Computed values

Q: What does vdW-DF-cx give for MnPtSi2 in P21 (spin polarization neglected) (remark: doubtful: it includes the strain energy of another functional's geometry)?
A: The ΔE vs. FM start is 69.58 meV per Mn atom.

Task: estimate the BLYP+U result for ZnCdMnNbO6 in P1 (no spin) (remark: doubtful: it includes the strain energy of another functional's geometry).
Answer: ΔE vs. FM start 2927 meV per Mn atom

Task: estimate the HSE06 result for MnPd2Al4 in R-3m (magnetic moments reversed on every other (10-10) plane) (remark: doubtful: it includes the strain energy of another functional's geometry).
Answer: ΔE vs. FM start 98.54 meV per Mn atom

Q: What does SOGGA11 give for CaMn2P2 in I4/mmm (spin polarization neglected) (remark: doubtful: it includes the strain energy of another functional's geometry)?
A: The ΔE vs. FM start is 55.34 meV per Mn atom.

Q: What does PBEsol give for HfZr2Mn3 in P-3m1 (spin polarization neglected)?
A: The ΔE vs. FM start is 13.22 meV per Mn atom.

Q: What does LDA give for Mg2MnIBr5 in Cm (no spin) (remark: doubtful: it includes the strain energy of another functional's geometry)?
A: The ΔE vs. FM start is 1572 meV per Mn atom.

Q: What does LDA give for Ca2MnSe3 in Cmcm (spins alternating (001) planes) (remark: doubtful: it includes the strain energy of another functional's geometry)?
A: The ΔE vs. FM start is -62.98 meV per Mn atom.

Q: What does WC give for manganese monogermanide (MnGe) in P6/mmm (spin polarization neglected) (remark: doubtful: it includes the strain energy of another functional's geometry)?
A: The ΔE vs. FM start is 161.9 meV per Mn atom.

Q: What does r2SCAN give for Ba2MnB2O6 in C2/m (no spin)?
A: The ΔE vs. FM start is 3425 meV per Mn atom.

Q: What does HISS give for Mn2Hf2CSi2 in I4/mmm (spins alternating (001) planes) (remark: doubtful: it includes the strain energy of another functional's geometry)?
A: The ΔE vs. FM start is -28.36 meV per Mn atom.

Task: estimate the MS-B86bl result for Hf2Mn4Al3 in P-3m1 (spin polarization neglected) (remark: doubtful: it includes the strain energy of another functional's geometry).
Answer: ΔE vs. FM start 172.4 meV per Mn atom

Q: What does r2SCAN-L give for Ni2In-type Mn2Sn (spin polarization neglected) (remark: doubtful: it includes the strain energy of another functional's geometry)?
A: The ΔE vs. FM start is 886.2 meV per Mn atom.

Q: What does HSE06 give for Zr2MnS4 in Fd-3m (magnetic moments reversed on every other (001) plane) (remark: doubtful: it includes the strain energy of another functional's geometry)?
A: The ΔE vs. FM start is 13.21 meV per Mn atom.